First-principles data

Calculations on Ni6Au2SnPb11 (space group Pm) with HSE12 yield a calculated bandgap of 0.0 eV.
With LDA+SOC, we obtain for SnTe3 (space group P4/nmm) a calculated bandgap of 0.0 eV.
With DD-PBE0, we obtain for C6H8N2O2 (space group P21/c) (external pressure of 6 GPa) a calculated bandgap of 3.8 eV.
With PBEsol, we obtain for CaRuO4 (space group I41/amd) a calculated bandgap of 0.5 eV.
With r2SCAN, we obtain for TaWAl10 (space group P312) a calculated bandgap of 0.0 eV.
With PBEsol, we obtain for V2ReS3Se3 (space group Cm) a calculated bandgap of 0.0 eV.
With HSE03, we obtain for MgTaRuAu (space group F-43m) a calculated bandgap of 0.0 eV.
With LDA, we obtain for Ta2W6NbCr (space group Amm2) a calculated bandgap of 0.0 eV.
With TASK, we obtain for P4SeO7 (space group P-1) (external pressure of 2 GPa) a calculated bandgap of 4.0 eV.
With HSE06, we obtain for LuZnSbO (space group P4/nmm) a calculated bandgap of 0.6 eV.
Calculations on Zn4GeSTe4 (space group I4mm) with HSE12 yield a calculated bandgap of 0.0 eV.
With PBEsol, we obtain for NaNi2Ga (space group P63/mmc) a calculated bandgap of 0.0 eV.
Calculations on C4H16Cl6N2Pt (space group Immm) (under uniaxial strain of -2.4% in the [100] direction) with rVV10 yield a calculated bandgap of 1.9 eV.
With B1WC, we obtain for Pb2GeO4 (space group P21/c) a calculated bandgap of 3.8 eV.
Calculations on Pd4In3Sn3 (space group P2/c) with r2SCAN+D3(BJ) yield a calculated bandgap of 0.0 eV.
Calculations on C54 TiGe2 (space group Fddd) ([100] axis strained by +3%, remaining dimensions unchanged) with HSE06 yield a calculated bandgap of 0.0 eV. Measurements on unstrained TiGe2 (Fddd) find a band gap of 0 eV (metallic, no gap).
Calculations on ScIrNiGa (space group P63mc) with r2SCAN yield a calculated bandgap of 0.0 eV.
With PBEsol, we obtain for Cd3Zn3Se5Te (space group P3m1) a calculated bandgap of 0.4 eV.
With HSE03, we obtain for AgCuAlInTe4 (space group I-4) a calculated bandgap of 0.8 eV.
With HSE06, we obtain for TiNi3Au2 (space group Cmmm) (lattice parameters set to TiPd3Au2 values) a calculated bandgap of 0.0 eV.
With HSE06, we obtain for Mg3Pt2Cd2 (space group R-3m) a calculated bandgap of 0.0 eV.
Calculations on Ti3Pd2PtIn3 (space group P-62m) (+2.4% uniaxial strain along [0001]) with HSE06 yield a calculated bandgap of 0.0 eV.
With HSE06+D3, we obtain for Hf2SnSSe5 (space group P3m1) a calculated bandgap of 1.1 eV.
With HSE06, we obtain for ordered Si0.5Ge0.5 (space group P-4m2) ((100) in-plane biaxial strain of +1%) a calculated bandgap of 1.0 eV. When Si0.5Ge0.5 (alloy, amorphous) is measured, the optical gap is 1.43 eV (film, hydrogenated a-Si,Ge:H, about 50 at.% Ge, magnetron sputtered, Tauc plot).